We ran PBEsol+DMFT on C2CrLa in Amm2, No. 38 and found that its largest local d moment surviving at long times in the paramagnet is 1.041 μ_B, its largest unscreened (instantaneous) d-shell local moment is 2.219 μ_B and its QP mass enhancement is 1.995.
We ran PBEsol+DMFT on O3Ti2 in Ia-3, No. 206 and found that its largest local d moment surviving at long times in the paramagnet is 0.650 μ_B, its largest unscreened (instantaneous) d-shell local moment is 1.377 μ_B and its QP mass enhancement is 2.285.
We ran PBEsol+DMFT on NbSbTe in P4/nmm, No. 129 and found that its largest local d moment surviving at long times in the paramagnet is 0.404 μ_B, its largest unscreened (instantaneous) d-shell local moment is 1.815 μ_B and its QP mass enhancement is 1.273.
We ran PBEsol+DMFT on O3PdTe in P2_1/m, No. 11 and found that its largest local d moment surviving at long times in the paramagnet is 0.000 μ_B and its largest unscreened (instantaneous) d-shell local moment is 0.800 μ_B.
When IrRu4Ag in P3m1 is calculated with PBEsol+DMFT, the largest local d moment surviving at long times in the paramagnet is 0.153 μ_B, the largest unscreened (instantaneous) d-shell local moment is 1.592 μ_B and the QP mass enhancement is 1.144.
We ran PBEsol+DMFT on RuBiO3 in Pm-3m (on the lattice of CrBiO3) and found that its largest local d moment surviving at long times in the paramagnet is 0.470 μ_B, its largest unscreened (instantaneous) d-shell local moment is 1.381 μ_B and its QP mass enhancement is 1.630.
When InNbPt in P-62m, No. 189 is calculated with PBEsol+DMFT, the largest local d moment surviving at long times in the paramagnet is 0.211 μ_B, the largest unscreened (instantaneous) d-shell local moment is 1.774 μ_B and the QP mass enhancement is 1.132.
We ran PBEsol+DMFT on Zr2FeN in P63/mmc and found that its largest local d moment surviving at long times in the paramagnet is 0.688 μ_B, its largest unscreened (instantaneous) d-shell local moment is 1.872 μ_B and its QP mass enhancement is 1.903.
When FeIr8 in I4/mmm is calculated with PBEsol+DMFT, the largest local d moment surviving at long times in the paramagnet is 1.026 μ_B, the largest unscreened (instantaneous) d-shell local moment is 2.128 μ_B and the QP mass enhancement is 1.325.
When CaCu4MgO6 in Pmm2, No. 25 is calculated with PBEsol+DMFT, the largest local d moment surviving at long times in the paramagnet is 0.837 μ_B and the largest unscreened (instantaneous) d-shell local moment is 0.931 μ_B.
When Ni7V in Fm-3m, No. 225 (biaxially strained by +1% in the (001) plane) is calculated with PBEsol+DMFT, the largest local d moment surviving at long times in the paramagnet is 0.340 μ_B, the largest unscreened (instantaneous) d-shell local moment is 1.931 μ_B and the QP mass enhancement is 1.833.
We ran PBEsol+DMFT on FeZnGe2O6 in R3 and found that its largest local d moment surviving at long times in the paramagnet is 3.860 μ_B and its largest unscreened (instantaneous) d-shell local moment is 3.879 μ_B.
We ran PBEsol+DMFT on C8Si6TaV in Pm, No. 6 (-1.5% axial strain in the [100] direction) and found that its largest local d moment surviving at long times in the paramagnet is 0.399 μ_B, its largest unscreened (instantaneous) d-shell local moment is 1.734 μ_B and its QP mass enhancement is 1.197.
We ran PBEsol+DMFT on CrRu5 in Cmmm, No. 65 and found that its largest local d moment surviving at long times in the paramagnet is 0.588 μ_B, its largest unscreened (instantaneous) d-shell local moment is 2.143 μ_B and its QP mass enhancement is 1.308.
We ran PBEsol+DMFT on CoFe4Zn5 in P4/mmm, No. 123 and found that its largest local d moment surviving at long times in the paramagnet is 1.895 μ_B and its largest unscreened (instantaneous) d-shell local moment is 2.322 μ_B.
We ran PBEsol+DMFT on VNi2Si3 in Ibam and found that its largest local d moment surviving at long times in the paramagnet is 0.609 μ_B, its largest unscreened (instantaneous) d-shell local moment is 2.034 μ_B and its QP mass enhancement is 1.449.
When As2FeHf4Zr2 in Amm2, No. 38 (-3% axial strain in the [010] direction) is calculated with PBEsol+DMFT, the largest local d moment surviving at long times in the paramagnet is 0.339 μ_B, the largest unscreened (instantaneous) d-shell local moment is 1.779 μ_B and the QP mass enhancement is 1.100.
We ran PBEsol+DMFT on Cr6PdRu in Pm-3, No. 200 and found that its largest local d moment surviving at long times in the paramagnet is 0.391 μ_B, its largest unscreened (instantaneous) d-shell local moment is 2.070 μ_B and its QP mass enhancement is 1.392.
We ran PBEsol+DMFT on Ni2Sb2Sr in I4/mmm, No. 139 and found that its largest local d moment surviving at long times in the paramagnet is 0.052 μ_B, its largest unscreened (instantaneous) d-shell local moment is 0.923 μ_B and its QP mass enhancement is 1.242.
When FeGa5Os4 in P4/mmm, No. 123 is calculated with PBEsol+DMFT, the largest local d moment surviving at long times in the paramagnet is 1.328 μ_B, the largest unscreened (instantaneous) d-shell local moment is 2.083 μ_B and the QP mass enhancement is 1.691.
We ran PBEsol+DMFT on YRu2BP in Cmcm and found that its largest local d moment surviving at long times in the paramagnet is 0.061 μ_B, its largest unscreened (instantaneous) d-shell local moment is 1.485 μ_B and its QP mass enhancement is 1.103.
When Al8NiTa2Ti in Pmm2, No. 25 is calculated with PBEsol+DMFT, the largest local d moment surviving at long times in the paramagnet is 0.165 μ_B, the largest unscreened (instantaneous) d-shell local moment is 1.639 μ_B and the QP mass enhancement is 1.083.
When Fe9PdPt2 in P4/mmm, No. 123 (-1.5% axial strain in the [001] direction) is calculated with PBEsol+DMFT, the largest local d moment surviving at long times in the paramagnet is 2.099 μ_B and the largest unscreened (instantaneous) d-shell local moment is 2.534 μ_B.
When CoMoNbTi in P4mm, No. 99 is calculated with PBEsol+DMFT, the largest local d moment surviving at long times in the paramagnet is 0.279 μ_B, the largest unscreened (instantaneous) d-shell local moment is 1.730 μ_B and the QP mass enhancement is 1.276.